DFT results

| Crystal | Space group | System | Functional | Remark | Result |
|---|---|---|---|---|---|
| hexagonal close-packed La | - | - | LDA | - | density of states within about 0.2 eV of the Fermi level 1.860 states/eV per atom; mean Fermi velocity 3.532 10⁵ m/s |
| (110) VTaC2 surface | P4/mmm, no. 123 | 6.5 Å film | r2SCAN | - | density of states within about 0.2 eV of the Fermi level 0.624 states/eV per atom |
| PdPtGeSi | Pmn21, no. 31 | - | PBE | - | density of states within about 0.2 eV of the Fermi level 0.246 states/eV per atom |
| TaWMo2 | Fm-3m | (110) surface, 9.1 Å film | PW91 | - | density of states within about 0.2 eV of the Fermi level 0.740 states/eV per atom |
| orthorhombic NiGe | - | - | LDA | - | density of states within about 0.2 eV of the Fermi level 0.264 states/eV per atom |
| HfSeTe | P3m1, no. 156 | 2D form, 3 layers | PBE | - | density of states within about 0.2 eV of the Fermi level 0.218 states/eV per atom |
| CoPt2Ni | Pmmm | (110) surface, 8.6 Å film | PBEsol | - | density of states within about 0.2 eV of the Fermi level 1.214 states/eV per atom; spin polarisation near the Fermi level -55.24 %; largest spin moment on one atom 1.954 μB |
| (110) HgPt2Fe surface | P4/mmm, no. 123 | 6.1 Å film | PBE | - | density of states within about 0.2 eV of the Fermi level 0.701 states/eV per atom; spin polarisation near the Fermi level -57.80 % |
| rock-salt ZrN | Fm-3m | (001) surface, 9.1 Å film | optB88-vdW | - | density of states within about 0.2 eV of the Fermi level 0.488 states/eV per atom |
| SnTaSe4 | P2/m, no. 10 | - | LDA (VWN) | - | density of states within about 0.2 eV of the Fermi level 0.438 states/eV per atom |
| (110) rock-salt TaC surface | - | 11.0 Å film | r2SCAN+D3(BJ) | - | density of states within about 0.2 eV of the Fermi level 0.339 states/eV per atom |
| AlGaSr | - | (11-20) thin film, about 11 Å thick, with Sn for the outermost Al | PBE | - | density of states within about 0.2 eV of the Fermi level 0.630 states/eV per atom |
| PdNiSi2 | - | (010) film, about 11 Å thick (on the ordered crystal's own axes), with Ge for the outermost Si | RPBE | - | density of states within about 0.2 eV of the Fermi level 0.480 states/eV per atom |
| (010) NbTiB2 surface | Amm2, no. 38 | 8.2 Å film | r2SCAN+rVV10+SOC | - | density of states within about 0.2 eV of the Fermi level 0.656 states/eV per atom |
| ordered HfSe1.5Te0.5 | Cm, no. 8 | 2D form, 2 layers | PBE+D3(BJ) | doubtful | density of states within about 0.2 eV of the Fermi level 0.105 states/eV per atom |
| Si5C2Ge3 | I-4m2 | - | PBEsol | - | density of states within about 0.2 eV of the Fermi level 0.090 states/eV per atom |